Simulation summary

We ran r²SCAN+rVV10 on a t-ZrO2 (110) slab in vacuum (P42/nmc, 8 cation layers) (orientation given for a 3.6 × 3.6 × 5.2 Å bulk cell, each surface carrying 2 adsorbed H2O per 26 Å²) (remark: not checked against measurements; sensitive to the arrangement of H; the k-mesh can miss a band edge) and found that its VBM depth below the mean vacuum level of the two faces is 5.98 eV, its χ (mean of both faces) is 1.38 eV and its computed band gap (counting any surface states) is 4.60 eV.